VH4O2BrCl (space group Cm)
functional: LDA+U
remark: not the ground state
hole eff. mass (directional harmonic avg.): 2.789 m0
largest local magnetic moment (spin contribution): 2.181 Bohr magnetons

Cd2Zn3S3Se2 (space group R3m)
functional: DFT-r2SCAN
hole eff. mass (directional harmonic avg.): 0.436 m0

Cd3ZnS3Se (space group Pm)
functional: DFT-PBEsol
hole eff. mass (directional harmonic avg.): 0.297 m0
shear modulus (VRH average): 19.38 GPa
Hill-averaged Young's modulus: 52.62 GPa
isotropic Poisson ratio (VRH): 0.357
aggregate compressional wave velocity VP: 4.182 km s⁻¹
transverse elastic wave velocity in the polycrystal: 1.970 km s⁻¹

Mg2AsN3 (space group Cmc21)
functional: DFT (LDA)
hole eff. mass (directional harmonic avg.): 1.277 m0
shear modulus (VRH average): 73.31 GPa
Hill-averaged Young's modulus: 188.2 GPa
isotropic Poisson ratio (VRH): 0.283
aggregate compressional wave velocity VP: 7.884 km s⁻¹

Be1 Mg3 S2 Se2 (space group R3m)
functional: DFT-PBEsol
hole eff. mass (directional harmonic avg.): 0.620 m0
shear modulus (VRH average): 19.04 GPa
Hill-averaged Young's modulus: 51.44 GPa
elastic stiffness coefficient c11: 86.47 GPa
elastic stiffness coefficient c12: 41.38 GPa

Ga2 Hf1 Mg1 O6 (space group R3)
functional: DFT-r2SCAN
remark: doubtful
hole eff. mass (directional harmonic avg.): 2.325 m0

F8 La1 Sr1 Y1 (space group C2)
functional: DFT-PBEsol
remark: doubtful
hole eff. mass (directional harmonic avg.): 2.321 m0

Cs2 Mg1 Na2 O4 Zn1 (space group C2)
functional: rev-vdW-DF2+U
remark: doubtful
hole eff. mass (directional harmonic avg.): 2.724 m0

Ca4 Cl5 P1 (space group C2/m)
functional: DFT (LDA)
remark: doubtful
hole eff. mass (directional harmonic avg.): 0.698 m0

Al3 Ga1 La4 O12 (space group P-1)
functional: DFT-r2SCAN
remark: doubtful
hole eff. mass (directional harmonic avg.): 1.564 m0

C2 Hf1 Si1 (space group Pmc21)
functional: BLYP
hole eff. mass (directional harmonic avg.): 0.540 m0

KAg2BiCl6 (space group R-3)
functional: DFT-r2SCAN
remark: doubtful
hole eff. mass (directional harmonic avg.): 4.043 m0

Hf1 Pt2 Se6 (space group R-3)
functional: r²SCAN+D3(BJ)-ATM
hole eff. mass (directional harmonic avg.): 0.554 m0

Bi8Te9S3 (space group Pm)
functional: HSE06+D3(BJ)
hole eff. mass (directional harmonic avg.): 0.286 m0
mixing enthalpy with respect to Pnma Bi2S3 and Pnma Bi2Te3: 33.48 meV/atom

O4 Si1 Zn2 (space group Cmmm)
functional: PBEsol+D3(BJ)
remark: doubtful
hole eff. mass (directional harmonic avg.): 1.140 m0

F5 Fr1 Pb2 (space group I4/mmm)
functional: DFT-r2SCAN
hole eff. mass (directional harmonic avg.): 0.804 m0

Cd1 O3 Pb1 (space group R-3)
functional: r²SCAN+rVV10
remark: doubtful: the gap is so narrow that the bands may be inverted
hole eff. mass (directional harmonic avg.): 1.938 m0

Ga2 In2 S3 Te1 (space group Cm)
functional: HSE06+D3(BJ)
hole eff. mass (directional harmonic avg.): 0.336 m0
shear modulus (VRH average): 21.03 GPa
Hill-averaged Young's modulus: 52.77 GPa
maximum zone-centre vibrational frequency of the computational cell: 344.4 cm⁻¹
isotropic Poisson ratio (VRH): 0.254

Ca1 Mg1 Se2 (space group R3m)
functional: DFT-PBEsol
hole eff. mass (directional harmonic avg.): 0.369 m0
shear modulus (VRH average): 32.38 GPa
Hill-averaged Young's modulus: 81.60 GPa
total-energy difference E − E_R-3m: 70.48 meV/atom
isotropic Poisson ratio (VRH): 0.260

S8 Sn1 Sr6 (space group Fm-3m)
functional: DFT-PBEsol
hole eff. mass (directional harmonic avg.): 0.585 m0
shear modulus (VRH average): 28.90 GPa
Hill-averaged Young's modulus: 72.16 GPa
elastic stiffness coefficient c11: 103.5 GPa
elastic stiffness coefficient c12: 19.92 GPa

B1 Ca3 O3 P1 (space group P63/mmc)
functional: mBJ
remark: doubtful
hole eff. mass (directional harmonic avg.): 1.577 m0

Hg1 Pb3 S3 Se1 (space group R3m)
functional: DFT-PBEsol
hole eff. mass (directional harmonic avg.): 0.608 m0

Ca1 In2 O4 (space group Fd-3m)
functional: DFT-PBEsol
remark: doubtful
hole eff. mass (directional harmonic avg.): 1.792 m0

LiMgAgTe2 (space group I-4m2)
functional: DFT-r2SCAN
hole eff. mass (directional harmonic avg.): 0.505 m0